amorphous SiO2 with 4.1 OH per nm², carrying the product of O-H* + Mo(PhEt)2 → O-Mo(PhEt)(PhEt·H)*, reaction Mo(PhEt)(PhEt·H)* + H2 → MoH(PhEt)* + PhEt·H2, surface cell area 1.45 nm² by r2SCAN+rVV10 (remark: not checked against measurements; a lower path may exist; one patch of a glass that a learned potential made; the precursor's own reaction is doubtful; the slab has a lower form) -> barrier height measured from the adsorbed state 0.87 eV, transition-state level, with the zero of energy at the separated reactants 0.79 eV
Si(100) 2×1 with both atoms of every dimer bearing one F, etch step F2(g) → F (on a further Si) + F (on its neighbour Ge and a further Si), with the surface's Ge-Si parted (the first reaction of F2 near the Si-Ge back bond of (*Ge)(*Si)SiF2; once the site has reacted with 1 F2; Ge in place of one of the site's Si neighbours), 1.18 nm² supercell by rev-vdW-DF2//r2SCAN+rVV10 (remark: r2SCAN+rVV10 missed its lab check on barriers; another bond may react more easily; the saddle may be that of another motion) -> barrier height measured from the adsorbed state 0.03 eV, relative energy of the transition state, with the separated reactants as zero -0.08 eV, barrier height for the reverse reaction 5.43 eV, largest cumulative energy rise between any state and a later one on the reaction pathway 0.03 eV
β-Si3N4(0001) with 6.0 NH2 and 6.0 NH per nm², reaction Hf-N-H* + SiH2Cl2 → Hf-N-SiH2Cl* + HCl (next cycle's ligand exchange; following N-H* + HfCl4 → N-HfCl3* + HCl and then N-HfCl3* + NH3 → N-HfCl2(NH2)* + HCl and then N-HfCl2(NH2)* + NH3 → N-HfCl(NH2)2* + HCl and then N-HfCl(NH2)2* + NH3 → N-Hf(NH2)3* + HCl; the grafted Hf is bonded to one N and two NH2 of the surface), 1.50 nm² cell by ωB97M-V//r2SCAN+rVV10 (remark: r2SCAN+rVV10 missed its lab check on barriers; a barrierless path may exist; other bonds change too; the saddle covers only part of the step) -> ΔE‡ (from the adsorbed state) 0.78 eV, ΔE‡ measured from the infinitely separated reactants -1.04 eV, E_a,rev (from adsorbed products) 0.12 eV, overall barrier height, largest energy difference between any state and a later, higher one, counting desorption 1.56 eV